DFT results

formula	space group	system	method	surface energy [J/m2]
Ru3OsGeSi3	P21	(100) surface	DFT-r2SCAN	1.97
Na₄Nb₂S₁₁(100) slab	C2, no. 5	-	DFT-r2SCAN	0.17
Cd4ZnBe3S8	P1	(1-20) surface	r²SCAN+rVV10	0.62
Ni2MnGa	Fm-3m	(111) surface	DFT-r2SCAN	1.93
AcSn₃(101̄0) slab	P6₃/mmc, no. 194	-	DFT-r2SCAN	0.57
ordered Mg₀.₇₅Zn₁.₂₅HfO₄(001) slab	P2, no. 3	-	DFT-r2SCAN	1.28
Mg₃Se₂I₂(0001) slab	R3̄m, no. 166	-	DFT-r2SCAN	0.02
Mn3Fe3SiBP	P-6	(20-21) surface	DFT-r2SCAN	2.05
CaCu5-type lanthanum pentanickel(202̄1) slab	P6/mmm, no. 191	-	DFT-r2SCAN	1.85
InMo₃O₆(0001) slab	P6₃22, no. 182	-	DFT-r2SCAN	0.10
Cu2Te3	C2/m	(113) surface	rev-vdW-DF2	0.40
TiTa₄N₅(101̄1) slab	P6₃/mmc, no. 194	-	DFT-r2SCAN	2.88
Hf₃Cd₄B₄(0001) slab	P3̄m1, no. 164	-	DFT-r2SCAN	0.68
Li₄Hg₂Al₂SiS₉(001) slab	C2, no. 5	-	DFT-r2SCAN	0.43
Tb2CdTe4	Fd-3m	(210) surface	r²SCAN+rVV10	0.64
A15 Mo₃Ga(321) slab	-	-	DFT-r2SCAN	2.99
La₃TiO₆(100) slab	Cmc2₁, no. 36	-	r²SCAN+U+rVV10	1.11
LuGaO₃(213̄0) slab	P6₃cm, no. 185	-	DFT-r2SCAN	1.17
WRu2Ir	Ama2	(100) surface	DFT-r2SCAN	2.85
ordered Ba₀.₅Sr₀.₅Si₂(111) slab	Pnma, no. 62	-	r²SCAN+rVV10	0.71
Li₂In₂GeSe₆(110) slab	Cc, no. 9	-	r²SCAN+rVV10	0.38
tribarium silicate(101) slab	I4/mcm, no. 140	-	DFT-r2SCAN	0.80
Nd₁₅Al₁₆O₄₈(101̄4) slab	R32, no. 155	-	DFT-r2SCAN	1.52
C49 titanium disilicide(150) slab	Cmcm, no. 63	-	DFT-r2SCAN	1.75